Formula & Space group & System & Theory & Remark & Result \\
\hline
B2 RhLu & - & crystal structure from r2SCAN & DFT-PBEsol & - & ρλ at constant λ 14.7 ×10⁻¹⁶ Ω m² \\
3C-SiC & F-43m & substitutional tungsten impurity at the carbon site, off-centre W configuration, q = +2, n_def = 1 × 10^20 cm^-3, phonon–electron scattering omitted & r2SCAN + T-matrix and Boltzmann transport & this method missed its lab check on dopants that give free carriers; the defect's scattering is probably a little low; may not be converged in the phonon mesh & κ_L (300 K, boundary MFP 20 nm) 25.6 W/m·K; κ_L (300 K, boundary MFP 100 nm) 47.8 W/m·K; κ_L (300 K, boundary MFP 1000 nm) 67.0 W/m·K \\
freestanding Hf0.5Zr0.5O2 membrane with (110) faces and 10 cation layers, derived from the monoclinic P21/c polymorph & - & plane-by-plane Hf/Zr ordering, uncovered surfaces & r2SCAN+rVV10 & this method missed its lab check & percentage change from bulk in the separation of cation layers 1 and 2 (labelled from the surface whose vacuum level is higher) -16.6 %; percentage change from bulk in the separation of cation layers 2 and 3 (labelled from the surface whose vacuum level is higher) 7.2 %; percentage change from bulk in the separation of cation layers 3 and 4 (labelled from the surface whose vacuum level is higher) -4.7 %; percentage change from bulk in the separation of cation layers 4 and 5 (labelled from the surface whose vacuum level is higher) 1.8 %; percentage change from bulk in the separation of cation layers 5 and 6 (labelled from the surface whose vacuum level is higher) -2.0 %; percentage change from bulk in the separation of cation layers 6 and 7 (labelled from the surface whose vacuum level is higher) 1.8 % \\
AlN(10-10), with one NH2 on each top Al and one H on each top N & - & band of the rock of CH3 bonded to C (mixed with the C-C stretch of CH3 bonded to C; N-C stretch of CH2 bonded to C and N; the 2nd highest in wavenumber of 3 such; 3 modes per cell) at the reacting site after the step N-H* + Hf(NEtMe)4 → N-Hf(NEtMe)3* + HNEtMe, 0.9 nm² cell & r2SCAN+rVV10 & noisy force constants; the product may have lower forms & fraction of the band's vibrational character from the assigned motion 27 % \\
reaction TaOF2(g) → TaOF(g) + F(g) & - & - & CCSD(T)//ωB97X-D3(BJ) & not checked against measurements & bond dissociation energy D_0 6.64 eV \\
gadolinium and tantalum co-doped HfO2, monoclinic P21/c polymorph, 6.25% and 6.25% of cation sites respectively & - & fully relaxed, single Hf28Gd2Ta2O64 SQS & r2SCAN+rVV10 & - & monoclinic angle β 99.1 degrees; crystal volume per cation-sublattice site 34.52 Å³ \\
cubic diamond (C) & - & substitutional beryllium impurity, most stable geometry for each charge state & DFT-HSE06 & the spin is unsure & P_min (q = 0), lowest principal value of the elastic dipole tensor P_ij (P > 0 for expansion) 9.5 eV; median of the three elastic dipole tensor eigenvalues for the defect with charge 0 (positive when the crystal tends to expand) 9.5 eV; elastic dipole tensor, max. principal value (q = 0, > 0 for expansion) 18.5 eV \\
gaseous Ge(OH)(acac) & - & name: (acetylacetonato)(hydroxo)germanium & ωB97X-D3(BJ) & - & Hirshfeld charge on Ge 0.29 e; charge on the hydroxy group from Hirshfeld population analysis -0.24 e; net Hirshfeld charge on the acetylacetonato ligand -0.05 e \\
the reaction CH3C(CH3)NCCH2* → CH3C(CH3)NC* + CH2* on Ni/Si-terminated NiSi(111) & - & - & harmonic transition-state theory on RPBE//rev-vdW-DF2 & - & log10 of the forward rate constant in s⁻¹ at 200 °C 6.0; log10 of the forward rate constant in s⁻¹ at 300 °C 7.2; log10 of the forward rate constant in s⁻¹ at 400 °C 8.1; log₁₀(k_−1/s⁻¹), reverse step, per site with θ = 1 for each reacting adsorbate, T = 300 °C 2.4 \\
Σ19 [-111](532) symmetric tilt boundary in CsCl-type NiAl & - & - & RPBE & not checked against measurements; may depend on the cell's size & separation energy 2.57 J/m^2 \\
low quartz (SiO2) & - & substitutional platinum impurity at the silicon site & DFT-r2SCAN & this charge state isn't settled & nearest-neighbour distance d_NN of Pt (neighbour: O), charge +1 1.86 angstrom; Pt dopant offset from the lattice site at q = +1 0.19 angstrom \\
non-crystalline In-Zn oxide of metal composition In:Zn = 1:1 & - & O atom (bonded to 2 In and 2 Zn; 2.92 Å from the defect) at interstitial H (charge +1; as a hydroxyl; nearest metals Zn at 2.4 Å, In at 2.5 Å, Zn at 2.6 Å, In at 2.6 Å and In at 2.7 Å) & DFT-r2SCAN & such values missed their lab check; a learned potential made the glass & ¹⁷O quadrupolar coupling constant C_Q 2.55 MHz; quadrupolar asymmetry 0.11 \\
clean Cu(111) surface & - & reaction HfCp(NMe2)3 → C11H22HfN3* + H* (by C-H scission; HfCp(NMe2)3 = (cyclopentadienyl)tris(dimethylamido)hafnium) at a full inhibitor layer of benzenethiol (bound by PhSH → C6H5S* + ½ H2; 5.4 per nm²), 1.48 nm² surface unit cell, gas-phase pressure of 10 Pa & transition-state theory on optB88-vdW//r2SCAN+rVV10 & not checked against measurements; a surface atom is drawn up, over an unknown barrier; from a constrained structure, not a true saddle; its electronic state is in doubt; the final products' energy is unknown; with estimated vibrations & log10 of net reaction events per site per second at 150 °C, disregarding competing reactions -31.9; log10 of net reaction events per site per second at 250 °C, disregarding competing reactions -26.3; log10 of net reaction events per site per second at 350 °C, disregarding competing reactions -22.5 \\
SiI2CH3 adspecies on the Si termination of tetragonal MoSi2(112) & - & - & RPBE//rev-vdW-DF2 & the same calculation in rev-vdW-DF2 missed its lab check & formation energy relative to CH4(g), SiH4(g), HI(g) and H2(g) -1.50 eV \\
GaF3(01-12) at its sixfold site & - & reaction Ga* + F* + Al(CH3)3(g) → Ga(CH3)* + AlF(CH3)2(g) at a top Ga atom (originally bonded to 6 F), 2.01 nm² cell & r2SCAN+rVV10 & not checked against measurements; a state may be metastable & reaction energy of the ligand's uptake -1.29 eV \\
gas-phase dissociative ionization e⁻ + iPr-amd → CH3CNCH(CH3)2⁺ + NiPr + 2 e⁻ & - & parent molecule: the neutral radical of the N,N'-diisopropylacetamidinato ligand & r2SCAN-D4//ωB97X-D3(BJ) & not checked against measurements & thermochemical threshold at 0 K 8.91 eV \\
non-crystalline In–Ga–Zn oxide with [In]:[Ga]:[Zn] = 2:1:3 & - & O atom (of a hydroxyl; neighbours Zn at 2.23 Å (which has 4 O), Zn at 2.28 Å (5 O), In at 2.35 Å (6 O), In at 2.44 Å (6 O); H at 0.974 Å; 0.97 Å from the defect) at interstitial H (charge -1; as a hydroxyl; nearest metals Zn at 2.5 Å, Zn at 2.6 Å, In at 2.7 Å, In at 2.9 Å and Zn at 2.9 Å) & LAK on r2SCAN geometries & such values missed their lab check; a learned potential made the glass; it may ionize in a larger cell; metals trap two of the electrons, and in HSE06 such forms are almost never as stable as charge +1 & ¹⁷O quadrupolar coupling constant C_Q -7.03 MHz; quadrupolar asymmetry 0.19 \\
NH2/OH/NH-terminated amorphous Si2N2O (1.7, 3.4 and 3.4 groups/nm², respectively) & - & reaction O-H* + Hf(NMe2)4 → O-Hf(NMe2)3* + HNMe2 (with further changes of bonds; Hf(NMe2)4 = tetrakis(dimethylamido)hafnium), supercell area of 1.18 nm² & ωB97M-V//r2SCAN+rVV10 & not checked against measurements; its edge-sharing tetrahedra may be unusually reactive; one patch of a glass that a learned potential made; other bonds change too; the slab has a lower form & final-state energy with products adsorbed, relative to reactants at infinite separation -2.51 eV; energy of the separated products relative to the separated reactants -1.90 eV; reaction energy for desorption of the gaseous product 0.61 eV \\
(10-18)[1-210] STGB in hcp Ru & - & - & DFT-r2SCAN & - & smallest distance between two Ru atoms 2.52 angstrom \\
wurtzite Al0.83Sc0.17N with La on 4.17% of the cation sites & - & stress-free, one quasi-random Al38Sc8La2N48 cell, uniform polarization reversal through the layered hexagonal structure & DFT-PBEsol & the same calculation in r2SCAN+rVV10 missed its lab check; real films switch at far lower fields & theoretical intrinsic coercivity from the steepest slope of the polarization-reversal path, forward 19.7 MV/cm; homogeneous-switching coercive field from the path's steepest slope, backward 19.8 MV/cm \\
aqueous cleavage of the Si-Si bond of Si(AsH2)(SiH3)(OH)-SiH3 (a cluster model of silicon with arsenic) by OH⁻ & - & extra explicit waters: 3, etchant: 1 M, mechanism: associative & B3LYP-D4/C-PCM & this method missed its lab check & Gibbs free energy rise ΔG (25 °C, between the two barrier-defining points of ωB97M-V) 70.0 kJ/mol \\
interstitial manganese within the layer of free-standing single-layer 2H-WSe2 & - & - & DFT-HSE06 & the same atoms are lower as another defect; such values missed their lab check & (+/0) level relative to the valence band maximum 0.53 eV; (+/0) level's depth below the conduction band minimum 1.55 eV; ε(+1/0) vs. vacuum -4.94 eV; (0/-) level relative to the valence band maximum 1.75 eV; (0/-) level's depth below the conduction band minimum 0.33 eV; ε(0/-1) vs. vacuum -3.72 eV \\
one added water molecule (whole or as two hydroxyls) in amorphous In-Ga-Zn oxide (In:Ga:Zn = 10:1:1) & - & mean over sites beside voids & HISS & a learned potential made the glass; not checked against measurements, and a related check on crystals missed & energy difference ΔE (two hydroxyls minus intact molecule) -0.78 eV \\
tetragonal (P42/nmc) ZrO2:Ca with Ca at a cation-site fraction of 6.25% and compensating V_O at an O-site fraction of 3.12% & - & in-plane lattice fixed to the polar phase's (001) plane at -2% biaxial strain, most stable orientation of this phase, one Zr30Ca2O62 special quasirandom structure & r2SCAN+rVV10 & this method missed its lab check & ε_r^S (static, mean) 36.2; out-of-plane static dielectric constant at fixed strain, with the fourfold axis along the film normal 22.0; smallest eigenvalue of the static ε_r tensor at zero strain change 21.9; middle eigenvalue of the static dielectric tensor at fixed strain 39.6; maximum principal value of the clamped static dielectric tensor (constant strain) 47.1 \\
HBr adsorbate on a bare β-Mo2N(001) slab & - & non-dissociative adsorption, θ = 0.69 nm⁻² & rev-vdW-DF2 & the surface is metastable, as it has a lower form; at best metastable, as a reacted form is lower in r2SCAN+rVV10 & shortest bond from adsorbate Br to surface Mo 2.75 angstrom \\
removal of N2 from gaseous AgCl(N2) to leave AgCl & - & - & B2GP-PLYP-D3(BJ)//ωB97X-D3(BJ) & not checked against measurements & bond dissociation energy D_0 0.57 eV \\
oxygen vacancy near the a-Al2O3/a-InGaZn4O7 interface & - & d = 3.9 Å from interface 2 into a-Al2O3, local coordination 4 × Al & TASK & one site in one model; shallow levels aren't counted; a nearby site is lower; a lower state of another sort isn't counted; a lower structure may be missing & stable charge state across the a-InGaZn4O7 band gap 2 e \\
Si(111) with a full layer of H, one on each top Si atom & - & etch step (*Si)GeH(OH)2 + HF(g) → *SiH + GeHF(OH)2(g) (HF breaking the last Ge-Si back bond), cell area 1.15 nm² & ωB97M-V//r2SCAN+rVV10 with a CCSD(T) cluster correction & not checked against measurements & adsorption energy before reaction (negative if bound) -0.45 eV; net reaction energy including product desorption, relative to the separated reactants -0.21 eV; final-state energy before desorption, relative to the separated reactants -0.46 eV; desorption energy of the gaseous reaction product 0.26 eV \\
amorphous In2O3 & - & In atom (with a share of the trapped electrons; neighbours O at 2.12, 2.15, 2.28, 2.28 and 2.44 Å; nearest metal In at 3.09 Å; 2.09 Å from the defect) at an O vacancy (charge 0; the missing O was bonded to 3 In; nearest metals In at 1.7 Å, In at 2.1 Å, In at 2.3 Å, In at 3.3 Å and In at 4.0 Å) & LAK ΔSCF on r2SCAN geometries & not checked against measurements; a learned potential made the glass; the structure isn't a minimum in HSE06; it may ionize in a larger cell & indium 3d core-level binding energy minus its mean value in the film without defects -0.10 eV \\
phosphorus solute at the Σ11[1-10](113) symmetrical tilt grain boundary in face-centered cubic rhodium & - & solute coverage of one atom per 0.84 nm² & DFT-PBEsol & the same calculation in r2SCAN missed its lab check & segregation energy at the most stable site, relative to a substitutional site in bulk Rh (negative = favorable segregation) -0.61 eV \\
m-HfO2 & - & defect pair of a substitutional carbon impurity at the oxygen site and a substitutional nitrogen impurity at the oxygen site, charge +1, at a 3-fold site of O, C1 symmetry, atom: the defect's C, with 1 N and 3 Hf as neighbours & DFT-r2SCAN & - & Einstein frequency along the stiffest axis (all other atoms fixed) 1133 1/cm; second-highest vibrational wavenumber from the single-atom partial Hessian (all other atoms frozen) 481 1/cm; lowest principal Einstein frequency of the atom with the rest of the lattice held fixed 445 1/cm \\
intermediate in the gas-phase reaction RhCl(CO)2 + SiH4 → Rh(SiH3)(CO)2 + HCl & - & singlet, whose only reacting bonds are the old Rh-Cl and the new Rh-Si, off the path & PW6B95-D3(BJ)//ωB97X-D3(BJ) & not checked against measurements & enthalpy at 298 K with respect to the infinitely separated reactants -72.5 kJ/mol \\